Simulation summary

[PBEsol] CsCoC4O4 (space group I-4): average volume per atom = 18.8 Å3/atom